{"compound": "monoclinic HfO2", "space_group": "P21/c", "system": "interstitial Au, charge 0, spin 1/2, about C1 symmetry, nucleus: O with 3 Hf at 2.15 to 2.31 Å and 1 Au at 2.17 Å, 2.17 Å from the atom with the most spin", "method": "r²SCAN on HSE06 geometries", "remark": "this charge is never the stable one", "¹⁷O NQCC [MHz]": -2.88, "net unpaired spin inside the atomic Voronoi polyhedron [electrons]": 0.073}
{"compound": "corundum (aluminium oxide)", "system": "C atom occupying an O lattice site, charge +1, spin 1/2, about C1 symmetry, nucleus: O with 4 Al at 1.84 to 2.17 Å, 2.51 Å from the atom with the most spin", "method": "r²SCAN on HSE06 geometries", "remark": "this charge is never the stable one", "¹⁷O NQCC [MHz]": 2.04, "net unpaired spin inside the atomic Voronoi polyhedron [electrons]": 0.061}